We ran DFT-LDA on MgCdSi2P4 in I-4 and found that its formation enthalpy is -0.33 eV/atom. When HfSnSSe3 in P3m1 is calculated with BEEF-vdW, the formation enthalpy is -0.85 eV/atom. When Sn2Cu5 in P4/mmm is calculated with r²SCAN, the formation enthalpy is 0.13 eV/atom. We ran GGA-PBEsol on In4Te3N in Pm-3m and found that its formation enthalpy is 0.29 eV/atom. We ran RPA@r2SCAN on GaTa2C in R3m and found that its formation enthalpy is -0.60 eV/atom. When Mo3WO12 in P4 is calculated with r²SCAN, the formation enthalpy is -2.11 eV/atom. When Mg2SbAs3 in C2 is calculated with optB86b-vdW, the formation enthalpy is -0.29 eV/atom. When Al2Au2Se3S in Pm is calculated with r2SCAN+D3(BJ), the formation enthalpy is -0.68 eV/atom. We ran GGA-PBEsol on NiIrW2 in Pmmm and found that its formation enthalpy is -0.12 eV/atom. We ran optB88-vdW on Al2CoMo in P4/mmm (remark: not the ground state; doubtful) and found that its formation enthalpy is -0.21 eV/atom. We ran GGA-PBEsol on Li4Cs2Br5Cl in I-42m and found that its formation enthalpy is -1.76 eV/atom. When Sc4Te5Se in C2 is calculated with AM05, the formation enthalpy is -1.26 eV/atom. When Cu2Lu2Sr2Se3S3 in Cm is calculated with r²SCAN, the formation enthalpy is -1.85 eV/atom. When Ir3Si in I4/mcm is calculated with r²SCAN, the formation enthalpy is -0.39 eV/atom. Experiment gives Ir3Si (I4/mcm) a formation enthalpy of -36.7 kcal/mol (298 K). When TiCoRhCu in F-43m is calculated with RPA@PBEsol (remark: doubtful: it includes the strain energy of another functional's geometry), the formation enthalpy is -0.30 eV/atom. When LiClF2 in P63/mmc is calculated with PET-MAD-S 1.6 (machine-learned potential), the formation enthalpy is -1.71 eV/atom.